Relaxed structures from a DFT study of a Ga vacancy near the interface of Al2O3 on Ga-terminated GaAs(001)

They can include metastable forms and reference structures, such as a clean host or a free molecule. Learned potentials proposed many of the starting structures, and made any amorphous part.

A periodic cell (Al56As48Ga55H2O95, charge +1), relaxed in r2SCAN:
256
Lattice="11.3358 0 0 0 11.3358 0 -0.0466 0.1965 31.2178" pbc="T T T"
Ga 8.682 8.673 0.17
Ga 2.599 8.794 0.239
Ga 8.169 2.684 0.286
O 1.74 4.058 0.279
Ga 5.815 5.461 0.336
Ga 0.138 11.21 0.331
Ga 5.279 0.441 0.504
Ga 2.87 2.863 0.993
As 9.826 4.247 1.382
As 1.266 7.128 1.473
As 7.08 7.237 1.492
As 4.135 10.014 1.732
As 9.904 10.015 1.776
As 1.352 1.285 1.925
As 6.996 1.367 1.932
As 4.394 4.388 1.965
Ga 8.51 5.74 2.894
Ga 11.218 2.906 2.981
Ga 2.68 5.779 2.987
Ga 5.673 8.59 3.036
Ga 11.312 8.497 3.077
Ga 5.722 2.9 3.342
Ga 8.444 11.233 3.315
Ga 2.805 11.308 3.306
As 1.37 4.272 4.418
As 4.127 7.234 4.432
As 9.841 1.514 4.516
As 9.881 7.073 4.461
As 7.193 4.409 4.561
As 1.345 9.901 4.612
As 4.245 1.427 4.651
As 7.073 9.719 4.733
Ga 5.339 5.521 5.601
Ga 11.32 5.676 5.841
Ga 11.238 0.053 5.925
Ga 2.74 2.877 5.925
Ga 8.509 2.917 6.002
Ga 2.772 8.54 6.026
Ga 5.695 11.323 6.006
Ga 8.458 8.082 6.279
As 4.161 4.35 7.343
As 9.898 4.378 7.341
As 9.82 9.943 7.318
As 1.313 1.49 7.353
As 7.036 1.523 7.367
As 1.299 7.155 7.355
As 4.168 10.014 7.453
Ga 8.47 6.162 8.317
Ga 8.454 0.069 8.719
Ga 2.757 5.817 8.744
As 5.648 8.496 8.721
Ga 2.748 0.158 8.84
Ga 11.251 2.942 8.777
Ga 5.656 3.004 8.771
Ga 11.288 8.673 8.798
As 7.093 4.591 9.972
As 1.356 4.378 10.14
As 9.809 7.242 10.11
As 9.812 1.516 10.18
As 4.195 1.601 10.169
As 4.115 7.287 10.236
As 1.34 10.084 10.246
As 6.958 10.054 10.164
Ga 8.377 3.023 11.496
Ga 5.648 5.841 11.54
Ga 11.254 5.817 11.502
Ga 5.576 0.17 11.598
Ga 2.738 2.98 11.575
Ga 8.408 8.622 11.578
Ga 11.245 0.168 11.66
Ga 2.72 8.698 11.726
As 4.154 4.428 12.901
As 9.875 4.368 12.883
As 1.361 1.593 13.04
As 6.991 1.566 13.014
As 1.284 7.175 13.022
As 6.966 7.295 13.025
As 9.83 10.027 13.016
As 4.241 10.102 13.055
Ga 8.473 5.805 14.223
Ga 2.855 0.22 14.441
Ga 5.474 3.008 14.364
Ga 11.254 3.039 14.423
Ga 2.764 5.761 14.416
Ga 11.266 8.637 14.483
Ga 8.405 11.395 14.454
Ga 5.537 8.658 14.591
As 6.981 4.485 15.553
As 9.854 1.539 15.777
As 9.82 7.079 15.807
As 1.555 10.006 15.757
As 1.354 4.361 15.929
As 3.985 7.243 15.874
As 4.113 1.699 15.964
As 7.077 10.01 16.056
Ga 8.202 2.935 16.876
Ga 0.202 0.227 16.96
Ga 5.606 5.864 17.018
Ga 5.796 0.436 17.211
Ga 0.156 6.011 17.314
Ga 8.199 8.056 17.334
Ga 2.37 2.753 17.59
Ga 2.629 8.616 17.688
O 6.98 1.812 17.866
O 6.653 7.199 17.929
O 0.888 7.715 17.889
H 5.019 4.799 18.004
O 1.279 1.266 18.166
O 8.694 3.725 18.441
O 11.155 10.439 18.412
O 4.301 8.413 18.633
O 4.775 11.26 18.674
O 9.414 8.034 18.849
Al 11.089 8.733 18.807
O 11.248 5.105 18.907
O 2.826 3.907 18.984
O 2.308 10.003 19.2
Al 7.534 2.447 19.488
Al 5.811 7.634 19.532
Al 1.108 11.317 19.544
Al 10.022 3.891 19.663
Al 4.013 9.767 19.785
Al 5.199 0.808 20.103
O 6.377 3.794 20.066
Al 4.378 4.059 20.082
Al 1.377 4.771 20.116
O 4.909 6.073 20.208
O 6.913 0.771 20.303
O 9.13 2.315 20.284
O 0.337 3.186 20.329
O 1.873 6.618 20.272
O 7.338 6.918 20.383
O 6.065 9.321 20.425
Al 8.875 7.701 20.577
O -0.032 8.613 20.583
O 4.344 2.249 20.694
Al 7.231 5.207 20.799
O 10.892 11.293 20.765
O 9.043 4.918 20.854
O 1.852 0.903 20.985
Al 3.457 6.71 21.032
O 8.729 9.377 21.114
O 3.826 8.461 21.156
Al 7.325 10.515 21.196
O 4.272 11.032 21.175
Al 9.732 1.142 21.343
O 3.068 4.665 21.264
Al 0.566 7.087 21.406
O 0.307 5.302 21.647
Al 10.397 9.818 21.594
Al 0.894 2.228 21.655
Al 3.378 1.201 21.826
O 9.884 7.141 22.047
O 8.565 0.256 22.221
Al 5.017 9.283 22.246
Al 9.99 5.264 22.39
O 6.757 5.21 22.518
O 10.766 1.863 22.607
O 2.167 2.74 22.81
O 6.467 10.337 22.838
O 3.542 6.558 22.905
Al 2.973 4.485 23.023
O 1.048 7.687 23.018
O 6.036 7.876 23.024
O 6.673 2.106 23.259
O 9.018 3.855 23.311
Al 5.387 6.19 23.315
O 10.75 9.696 23.327
O 3.983 0.849 23.461
Al 7.227 3.794 23.5
O 4.625 4.371 23.604
O 3.723 9.405 23.605
Al 7.661 0.347 23.755
Al 10.647 7.618 23.83
Al 2.646 7.919 23.795
Al 9.842 2.458 24
O 10.634 5.821 24.028
Al 7.139 8.856 24.082
O 1.488 0.688 24.282
Al 5.336 1.613 24.275
Al 0.377 10.668 24.48
Al 3.078 10.892 24.462
Al 1.542 2.567 24.614
O 2.035 4.436 24.56
O 8.246 10.187 24.567
O 8.773 7.804 24.684
O 8.764 1.393 24.843
O 11.162 3.081 24.959
O 1.76 9.687 25.026
O 5.293 6.28 25.072
O 6.423 0.496 25.218
O 6.808 4.199 25.154
Al 4.996 4.449 25.392
Al 10.874 4.799 25.402
O 4.674 2.643 25.515
O 2.329 7.177 25.472
Al 9.476 9.377 25.512
O 11.018 8.163 25.578
O 6.114 8.946 25.619
O 10.606 10.771 25.836
O 3.988 11.385 25.945
Al 2.251 5.455 26.019
Al 1.335 8.454 26.237
O 9.394 5.11 26.342
Al 5.855 7.322 26.339
Al 7.796 1.146 26.423
O 2.032 2.297 26.383
Al 5.649 10.513 26.37
Al 8.966 7.082 26.505
Al 3.709 1.722 26.609
Al 7.6 4.556 26.703
O 3.762 4.858 26.656
O 0.632 5.225 26.743
O 7.341 6.487 26.809
O 7.935 2.774 27.055
O 8.876 8.895 27.107
O 4.628 7.211 27.601
Al 10.547 11.074 27.565
O 6.68 11.48 27.624
O 9.079 0.666 27.817
Al 0.876 2.281 27.784
O 6.072 4.505 27.818
O 2.096 8.994 27.767
O 4.837 9.82 27.851
O 0.712 0.536 28.036
O 10.689 3.142 28
O 9.951 6.896 28.004
Al 10.416 5.153 28.104
O 4.358 1.663 28.226
Al 4.535 5.513 28.273
Al 9.028 2.639 28.445
Al 3.758 8.519 28.396
O 11.016 9.683 28.523
O 8.661 4.488 28.793
Al 9.666 8.527 28.767
Al 4.854 11.3 28.771
Al 1.436 10.333 28.925
O 1.869 2.81 29.143
O 3.089 5.327 29.171
Al 7.707 11.432 29.222
Al 6.978 4.818 29.31
O 3.04 11.265 29.307
Al 3.151 1.692 29.544
O 0.13 5.328 29.587
O 8.437 9.818 29.73
Al 1.738 4.546 29.815
O 5.732 6.015 29.752
O 8.3 1.817 29.897
O 3.539 8.448 30.08
O 6.022 11.43 30.1
H 10.769 0.917 30.427
O 9.8 7.7 30.48
O 1.189 10.109 30.718
O 6.901 4.158 30.946
O 3.953 1.938 31.074
Ga 10.866 6.23 31.132

A periodic cell (Al56As48Ga55H2O95, charge +1), relaxed in r2SCAN:
256
Lattice="11.3358 0 0 0 11.3358 0 -0.0466 0.1965 31.2178" pbc="T T T"
Ga 8.654 8.728 0.168
Ga 2.552 8.845 0.24
Ga 8.154 2.773 0.262
O 1.712 4.127 0.271
Ga 5.786 5.543 0.332
Ga 0.129 11.296 0.316
Ga 5.247 0.513 0.494
Ga 2.862 2.971 1.009
As 9.802 4.328 1.391
As 1.249 7.189 1.512
As 7.046 7.304 1.516
As 4.091 10.081 1.702
As 9.892 10.091 1.746
As 1.341 1.376 1.92
As 6.936 1.51 1.886
As 4.341 4.546 2.005
Ga 8.445 5.772 2.926
Ga 11.227 3.02 2.976
Ga 5.549 8.611 3.028
Ga 11.28 8.564 3.079
Ga 8.447 0.095 3.168
Ga 2.702 5.986 3.16
Ga 5.693 3.043 3.331
Ga 2.743 11.332 3.285
As 9.812 1.629 4.475
As 1.334 4.391 4.458
As 9.832 7.143 4.473
As 7.02 9.941 4.52
As 4.152 1.539 4.587
As 7.103 4.51 4.609
As 1.294 9.953 4.618
As 4.093 7.461 4.673
Ga 5.896 0.361 5.714
Ga 11.22 0.164 5.848
Ga 11.301 5.797 5.917
Ga 5.526 5.885 5.918
Ga 2.707 2.976 5.958
Ga 8.492 3.023 5.964
Ga 8.467 8.56 5.962
Ga 2.764 9.026 6.368
As 1.341 1.462 7.31
As 4.205 4.355 7.321
As 9.91 9.99 7.315
As 7.102 1.55 7.4
As 9.929 4.359 7.382
As 7.041 7.143 7.43
As 1.391 7.201 7.362
Ga 2.754 10.999 8.328
Ga 2.805 5.766 8.732
As 5.582 8.69 8.705
Ga 8.501 11.356 8.736
Ga 5.544 2.87 8.774
Ga 11.302 2.87 8.772
Ga 8.459 5.665 8.837
Ga 11.274 8.531 8.801
As 4.132 1.239 9.942
As 1.423 4.291 10.126
As 9.881 1.431 10.194
As 7.02 4.235 10.204
As 9.867 7.104 10.198
As 4.277 7.159 10.195
As 1.403 9.949 10.158
As 7.117 9.921 10.199
Ga 2.796 2.751 11.441
Ga 0.011 5.693 11.547
Ga 5.605 11.365 11.516
Ga 8.431 2.797 11.627
Ga 5.676 5.709 11.629
Ga 2.808 8.575 11.648
Ga 0.004 11.378 11.613
Ga 8.499 8.498 11.656
As 4.16 4.233 12.86
As 9.92 4.259 12.904
As 6.998 1.373 13.044
As 1.414 1.481 13.013
As 1.382 7.072 13.014
As 9.927 9.927 13.032
As 4.284 9.989 13.025
As 7.009 7.192 13.06
Ga 8.521 5.699 14.246
Ga 2.916 0.121 14.419
Ga 5.513 2.886 14.358
Ga 11.307 2.933 14.416
Ga 2.819 5.614 14.4
Ga 0.019 8.533 14.485
Ga 8.451 11.254 14.471
Ga 5.555 8.555 14.6
As 7.007 4.382 15.548
As 9.889 1.443 15.767
As 9.857 7.005 15.807
As 1.611 9.933 15.765
As 1.376 4.278 15.931
As 4.01 7.122 15.868
As 4.14 1.614 15.964
As 7.098 9.912 16.072
Ga 8.247 2.851 16.872
Ga 0.242 0.157 16.959
Ga 5.638 5.77 17.022
Ga 5.831 0.372 17.212
Ga 0.183 5.953 17.31
Ga 8.221 7.981 17.335
Ga 2.388 2.698 17.596
Ga 2.644 8.571 17.691
O 7.014 1.749 17.867
O 6.674 7.118 17.928
O 0.908 7.664 17.89
H 5.055 4.7 18.011
O 1.298 1.214 18.171
O 8.723 3.672 18.428
O 11.175 10.387 18.415
O 4.319 8.383 18.611
O 4.794 11.222 18.674
Al 11.107 8.682 18.808
O 11.266 5.065 18.908
O 9.431 7.982 18.851
O 2.835 3.869 18.982
O 2.327 9.968 19.207
Al 7.549 2.416 19.487
Al 5.821 7.597 19.52
Al 1.121 11.276 19.554
Al 10.034 3.86 19.666
Al 4.038 9.738 19.772
Al 5.21 0.781 20.097
O 6.396 3.765 20.064
Al 4.388 4.036 20.07
Al 1.386 4.741 20.121
O 4.912 6.044 20.19
O 6.922 0.748 20.305
O 9.135 2.299 20.303
O 0.345 3.157 20.341
O 1.878 6.593 20.273
O 7.339 6.896 20.388
O 6.074 9.297 20.406
Al 8.878 7.676 20.577
O -0.019 8.589 20.584
O 4.353 2.222 20.684
O 9.053 4.904 20.846
Al 7.24 5.184 20.799
O 10.897 11.274 20.764
O 1.858 0.873 20.998
Al 3.465 6.685 21.025
O 3.842 8.434 21.142
O 8.737 9.359 21.102
Al 7.331 10.492 21.192
O 4.286 11.005 21.173
O 3.079 4.645 21.259
Al 9.738 1.119 21.352
Al 0.575 7.066 21.41
Al 10.403 9.794 21.588
Al 0.899 2.2 21.668
O 0.312 5.283 21.652
Al 3.392 1.173 21.817
O 9.883 7.128 22.047
O 8.563 0.238 22.223
Al 5.011 9.273 22.242
Al 9.992 5.255 22.39
O 6.755 5.202 22.515
O 10.767 1.839 22.62
O 2.162 2.74 22.816
O 6.464 10.323 22.831
O 3.537 6.548 22.9
Al 2.97 4.48 23.021
O 1.045 7.679 23.02
O 6.031 7.87 23.027
O 6.668 2.106 23.259
O 9.016 3.852 23.309
Al 5.385 6.184 23.316
O 10.746 9.691 23.324
O 3.984 0.84 23.457
Al 7.224 3.793 23.505
O 4.623 4.371 23.606
O 3.712 9.401 23.596
Al 7.653 0.35 23.752
Al 10.641 7.618 23.832
Al 2.642 7.911 23.792
Al 9.839 2.456 24.002
O 10.628 5.821 24.029
Al 7.127 8.863 24.083
O 1.485 0.695 24.285
Al 5.327 1.619 24.274
Al 0.37 10.676 24.474
Al 3.071 10.893 24.461
Al 1.533 2.577 24.615
O 2.028 4.443 24.558
O 8.236 10.193 24.566
O 8.764 7.812 24.686
O 8.752 1.4 24.843
O 11.151 3.088 24.965
O 1.751 9.695 25.021
O 5.28 6.287 25.073
O 6.413 0.501 25.215
O 6.8 4.213 25.154
Al 4.985 4.456 25.395
Al 10.856 4.807 25.408
O 4.664 2.65 25.513
O 2.319 7.187 25.473
Al 9.47 9.39 25.507
O 11.009 8.173 25.578
O 6.096 8.962 25.62
O 10.597 10.786 25.829
O 3.974 11.397 25.947
Al 2.237 5.464 26.016
Al 1.327 8.469 26.235
O 9.378 5.137 26.344
Al 5.833 7.34 26.335
Al 7.779 1.167 26.421
O 2.019 2.315 26.383
Al 5.636 10.529 26.378
Al 8.948 7.105 26.507
Al 3.692 1.736 26.608
Al 7.584 4.58 26.707
O 3.747 4.869 26.654
O 0.618 5.24 26.744
O 7.322 6.511 26.814
O 7.915 2.797 27.049
O 8.86 8.921 27.102
O 6.663 0.174 27.624
O 4.597 7.241 27.588
Al 10.529 11.102 27.557
O 9.062 0.698 27.815
Al 0.856 2.315 27.782
O 6.049 4.539 27.819
O 2.077 9.031 27.761
O 4.821 9.848 27.865
O 0.691 0.57 28.031
O 10.668 3.177 28.002
O 9.928 6.927 28.008
Al 10.393 5.186 28.109
O 4.339 1.698 28.226
Al 4.507 5.544 28.264
Al 9.007 2.672 28.439
Al 3.734 8.546 28.4
O 10.996 9.715 28.521
O 8.633 4.525 28.781
Al 9.646 8.561 28.766
Al 4.826 11.334 28.776
Al 1.416 10.373 28.921
O 1.845 2.854 29.14
O 3.057 5.372 29.156
Al 7.683 11.476 29.222
Al 6.955 4.888 29.302
O 3.019 11.314 29.318
Al 3.133 1.747 29.549
O 0.1 5.374 29.592
O 5.697 6.077 29.741
O 8.409 9.861 29.724
Al 1.709 4.592 29.806
O 8.278 1.868 29.893
O 3.487 8.483 30.08
O 5.998 11.481 30.1
H 10.76 1.004 30.413
O 9.774 7.748 30.487
O 1.157 10.171 30.713
O 6.886 4.253 30.944
O 3.932 2.028 31.078
Ga 10.854 6.286 31.144

A periodic cell (Al56As48Ga55H2O95, charge +1), relaxed in r2SCAN:
256
Lattice="11.3358 0 0 0 11.3358 0 -0.0466 0.1965 31.2178" pbc="T T T"
Ga 8.673 8.695 0.174
Ga 2.578 8.822 0.243
Ga 8.164 2.734 0.273
O 1.722 4.07 0.278
Ga 5.801 5.494 0.339
Ga 0.139 11.247 0.336
Ga 5.269 0.472 0.502
Ga 2.866 2.896 1.003
As 9.819 4.288 1.407
As 1.266 7.15 1.502
As 7.066 7.264 1.508
As 4.113 10.047 1.724
As 9.906 10.051 1.772
As 6.964 1.462 1.908
As 1.349 1.318 1.952
As 4.375 4.428 1.99
Ga 8.462 5.745 2.938
Ga 11.226 2.963 3.007
Ga 5.617 8.599 3.035
Ga 2.703 5.841 3.063
Ga 11.308 8.527 3.09
Ga 8.449 0.036 3.221
Ga 2.808 11.33 3.327
Ga 5.702 2.956 3.385
As 9.854 1.557 4.524
As 1.333 4.343 4.466
As 9.844 7.122 4.48
As 4.173 7.222 4.497
As 7.138 4.451 4.612
As 1.357 9.915 4.634
As 7.007 9.947 4.565
As 4.215 1.466 4.679
Ga 11.263 0.09 5.934
Ga 11.272 5.747 5.923
Ga 2.747 2.947 5.961
Ga 8.473 2.944 5.993
Ga 5.601 5.843 5.977
Ga 8.424 8.52 5.979
Ga 2.835 8.567 6.063
Ga 5.639 11.342 6.084
As 4.181 4.374 7.34
As 9.848 10.008 7.332
As 1.349 1.492 7.354
As 7.06 1.514 7.382
As 9.881 4.351 7.378
As 1.352 7.137 7.368
As 6.947 7.258 7.473
As 4.28 9.891 7.542
Ga 2.788 0.059 8.798
Ga 5.597 2.939 8.753
Ga 11.268 2.906 8.801
Ga 2.813 5.798 8.83
Ga 8.409 5.774 8.781
Ga 11.277 8.603 8.757
Ga 8.43 11.38 8.823
As 6.906 9.884 9.936
As 4.282 7.339 9.982
As 1.362 4.331 10.142
As 4.203 1.503 10.169
As 9.857 1.486 10.199
As 7.01 4.342 10.197
As 9.84 7.192 10.164
As 1.352 10.002 10.214
Ga 11.297 5.771 11.539
Ga 5.569 5.868 11.516
Ga 8.367 8.651 11.512
Ga 5.674 11.357 11.498
Ga 2.756 2.921 11.563
Ga 8.401 2.869 11.621
Ga 2.824 8.553 11.591
Ga 11.279 0.096 11.65
As 9.893 4.321 12.9
As 4.15 4.381 12.897
As 6.988 1.436 13.045
As 1.38 1.536 13.03
As 1.343 7.135 13.003
As 6.971 7.271 12.982
As 4.262 10.027 12.979
As 9.846 9.976 13.001
Ga 8.478 5.778 14.21
Ga 5.489 2.953 14.347
Ga 2.894 0.157 14.407
Ga 11.276 2.991 14.43
Ga 2.778 5.713 14.425
Ga 11.3 8.594 14.455
Ga 8.424 11.314 14.476
Ga 5.542 8.617 14.561
As 6.988 4.447 15.533
As 1.581 9.968 15.743
As 9.87 1.493 15.773
As 9.83 7.052 15.791
As 4.122 1.655 15.946
As 1.36 4.324 15.934
As 4.004 7.202 15.868
As 7.076 9.957 16.064
Ga 8.221 2.906 16.87
Ga 0.227 0.196 16.958
Ga 5.618 5.822 17.021
Ga 5.812 0.41 17.209
Ga 0.159 5.987 17.312
Ga 8.205 8.023 17.334
Ga 2.377 2.728 17.595
Ga 2.638 8.595 17.69
O 6.994 1.792 17.859
O 6.664 7.155 17.932
O 0.894 7.69 17.886
H 5.033 4.75 18.004
O 1.292 1.24 18.168
O 8.704 3.708 18.431
O 11.17 10.413 18.408
O 4.312 8.399 18.625
O 4.782 11.25 18.671
O 9.42 8.008 18.848
Al 11.096 8.708 18.805
O 11.252 5.091 18.909
O 2.831 3.89 18.983
O 2.32 9.986 19.201
Al 7.539 2.436 19.484
Al 5.815 7.617 19.528
Al 1.116 11.296 19.549
Al 10.026 3.879 19.663
Al 4.029 9.754 19.779
Al 5.203 0.8 20.099
O 6.385 3.782 20.064
Al 4.382 4.051 20.079
Al 1.38 4.76 20.12
O 4.908 6.057 20.2
O 6.917 0.764 20.299
O 9.132 2.309 20.285
O 0.341 3.174 20.332
O 1.874 6.609 20.272
O 7.335 6.909 20.389
O 6.069 9.313 20.412
Al 8.874 7.691 20.576
O -0.026 8.604 20.581
O 4.347 2.24 20.691
Al 7.233 5.197 20.801
O 10.892 11.285 20.759
O 9.045 4.912 20.851
O 1.854 0.889 20.991
Al 3.46 6.7 21.031
O 3.836 8.449 21.15
O 8.732 9.371 21.106
Al 7.326 10.507 21.192
O 4.279 11.022 21.172
Al 9.733 1.133 21.343
O 3.069 4.657 21.263
Al 0.568 7.079 21.407
O 0.308 5.295 21.648
Al 10.399 9.809 21.589
Al 0.895 2.216 21.659
Al 3.384 1.189 21.822
O 9.883 7.136 22.045
O 8.562 0.25 22.218
Al 5.014 9.278 22.247
Al 9.989 5.261 22.39
O 6.753 5.206 22.517
O 10.764 1.853 22.61
O 2.163 2.74 22.812
O 6.465 10.331 22.832
O 3.539 6.555 22.904
Al 2.97 4.483 23.024
O 1.045 7.684 23.018
O 6.033 7.873 23.027
O 6.669 2.107 23.26
O 9.016 3.854 23.309
Al 5.384 6.187 23.319
O 10.748 9.696 23.323
O 3.982 0.845 23.459
Al 7.224 3.794 23.504
O 4.622 4.373 23.608
O 3.717 9.404 23.601
Al 7.656 0.348 23.753
Al 10.644 7.618 23.83
Al 2.642 7.916 23.795
Al 9.839 2.457 23.999
O 10.631 5.822 24.028
Al 7.135 8.857 24.085
O 1.485 0.691 24.283
Al 5.332 1.615 24.276
Al 0.373 10.671 24.477
Al 3.074 10.893 24.462
Al 1.536 2.571 24.615
O 2.029 4.44 24.559
O 8.241 10.188 24.564
O 8.767 7.807 24.686
O 8.758 1.395 24.841
O 11.155 3.085 24.96
O 1.755 9.69 25.022
O 5.287 6.284 25.075
O 6.418 0.497 25.216
O 6.804 4.207 25.155
Al 4.991 4.453 25.397
Al 10.864 4.803 25.404
O 4.669 2.646 25.515
O 2.322 7.181 25.472
Al 9.472 9.383 25.511
O 11.012 8.169 25.577
O 6.106 8.953 25.621
O 10.601 10.778 25.833
O 3.981 11.39 25.945
Al 2.242 5.459 26.018
Al 1.33 8.461 26.236
O 9.385 5.126 26.34
Al 5.843 7.331 26.341
Al 7.788 1.154 26.423
O 2.025 2.304 26.382
Al 5.643 10.52 26.374
Al 8.957 7.093 26.508
Al 3.7 1.728 26.609
Al 7.593 4.567 26.707
O 3.752 4.863 26.657
O 0.623 5.232 26.744
O 7.331 6.5 26.816
O 7.925 2.784 27.051
O 8.868 8.908 27.106
O 4.61 7.224 27.597
Al 10.538 11.086 27.561
O 6.672 11.493 27.624
O 9.071 0.68 27.816
Al 0.865 2.296 27.782
O 6.058 4.523 27.817
O 2.086 9.011 27.763
O 4.83 9.832 27.858
O 0.7 0.552 28.033
O 10.678 3.16 28
O 9.942 6.911 28.006
Al 10.406 5.17 28.108
O 4.35 1.679 28.226
Al 4.517 5.527 28.273
Al 9.017 2.656 28.441
Al 3.745 8.533 28.399
O 11.007 9.697 28.522
O 8.645 4.509 28.78
Al 9.657 8.543 28.769
Al 4.843 11.315 28.773
Al 1.426 10.351 28.923
O 1.856 2.827 29.14
O 3.067 5.345 29.166
Al 7.698 11.453 29.224
Al 6.965 4.86 29.303
O 3.03 11.285 29.306
Al 3.14 1.713 29.544
O 0.113 5.345 29.595
O 5.705 6.042 29.75
O 8.428 9.839 29.732
Al 1.721 4.56 29.816
O 8.293 1.844 29.895
O 3.509 8.465 30.081
O 6.013 11.454 30.1
H 10.781 0.97 30.437
O 9.791 7.722 30.485
O 1.176 10.14 30.717
O 6.905 4.215 30.942
O 3.938 1.967 31.075
Ga 10.864 6.259 31.144
